Computed values

Formula; Space group; Case; Functional; Remark; Surface energy per unit area [J m-2]; expt.
ruthenium disulfide (001) surface; Pnnm, No. 58; 19.8 Å film; PBE+rVV10L; doubtful: it includes the strain energy of another functional's geometry; 1.72; -
Pt2In3Al; Cmmm; (010) surface, 12.5 Å film; LDA; doubtful: it includes the strain energy of another functional's geometry; 1.48; -
titanium monosilicide (100) surface; Cmmm, No. 65; 7.3 Å film; PBE; -; 1.57; -
NiZnSn2; P-3m1; (11-20) surface, 4.2 Å film; LDA; doubtful: it includes the strain energy of another functional's geometry; 1.06; -
rhodium(III) oxide (0001) surface; R-3c, No. 167; 9.4 Å film; revTPSS; doubtful: it includes the strain energy of another functional's geometry; 1.54; -
C4HfNb2Ti (010) surface; C2/m, No. 12; 4.7 Å film; PBEsol; -; 3.75; -
HZO (010) surface; P2_1/m, No. 11; 5.4 Å film; SevenNet-l3i5 (machine-learned potential); -; 1.48; -
Hg3SeTe2 (11-20) surface; P3m1, No. 156; 6.8 Å film; PBE; doubtful: it includes the strain energy of another functional's geometry; 0.16; -
rock-salt hafnium carbide (001) surface; -; 20.7 Å film; PBEsol; -; 1.96; HfC (phase not stated): mean surface energy 2.13 J/m² (1723 K, multiphase equilibrium)
LaCuGe; P63/mmc; (11-20) surface, 4.3 Å film; PBE; doubtful: it includes the strain energy of another functional's geometry; 1.28; -
chalcopyrite silver gallium selenide (110) surface; I-42d, No. 122; 6.3 Å film; PBEsol; -; 0.34; -
AuCu; P-6m2; (11-20) surface, 8.6 Å film; MACE-MPA-0 (machine-learned potential); -; 0.88; -
Ag2BaSe4Sn (001) surface; I222, No. 23; 12.9 Å film; PET-OMat-S (machine-learned potential); -; 0.19; -
AlIn2N6Sc3 (100) surface; C2/m, No. 12; 6.8 Å film; SevenNet-0+D3(BJ) (machine-learned potential); -; 1.06; -
TiSiO4; Pmn21; (100) surface, 8.4 Å film; MACE-MPA-0 (machine-learned potential); -; 1.29; -
FeS4Ti2 (001) surface; C2/m, No. 12; 5.0 Å film; r²SCAN; doubtful: it includes the strain energy of another functional's geometry; 1.66; -
Pb5S4Se (100) surface; I4/mmm, No. 139; 8.3 Å film; LDA; -; 0.44; -
CaMnSi; P4/nmm; (100) surface, 5.9 Å film; RPBE; doubtful: it includes the strain energy of another functional's geometry; 1.22; -
FeSi-type GeRu (001) surface; -; 4.8 Å film; MACE-MPA-0 (machine-learned potential); -; 1.48; -
chalcopyrite As2MgSn (110) surface; I-42d, No. 122; 6.5 Å film; PBEsol; -; 0.65; -
silica (110) surface; I-4, No. 82; 12.5 Å film; LDA; doubtful: it includes the strain energy of another functional's geometry; 1.80; SiO2 (amorphous): mean surface energy 0.26 J/m² (296 K, total surface energy, anhydrous, heat of solution)
As2O6Pb (11-20) surface; P-31m, No. 162; 7.5 Å film; PBE; -; 0.58; -
rutile GeO2; P42/mnm; (100) surface, 6.7 Å film; RPBE; doubtful: it includes the strain energy of another functional's geometry; 0.52; -
GaAl5; C2/m; (100) surface, 18.1 Å film; PET-OMAD-S (machine-learned potential); -; 1.06; -
scandium aluminate (11-20) surface; R3c, No. 161; 7.7 Å film; PBE; -; 1.42; -
CoGePtSi (100) surface; Pmn2_1, No. 31; 8.7 Å film; MACE-MPA-0 (machine-learned potential); -; 1.59; -
NbO5V (010) surface; Cm, No. 8; 5.6 Å film; PET-OMat-S+D3(BJ) (machine-learned potential); -; 0.66; -
CaAgP; P-62m; (10-10) surface, 12.2 Å film; PBE; -; 0.94; -
trirutile-type magnesium tantalate (001) surface; -; 18.4 Å film; r²SCAN; doubtful: it includes the strain energy of another functional's geometry; 2.36; -
CdPt2Sr2 (100) surface; Immm, No. 71; 9.1 Å film; MACE-MPA-0 (machine-learned potential); -; 0.67; -
titanium dioxide (001) surface; Pnma, No. 62; 18.1 Å film; PBE; -; 0.73; TiO2 (rutile, P42/mnm): mean surface energy 2.2 J/m² (anhydrous surface)
C2NNbZr2 (10-10) surface; P-3m1, No. 164; 11.2 Å film; r2SCAN+SOC; doubtful: it includes the strain energy of another functional's geometry; 3.47; -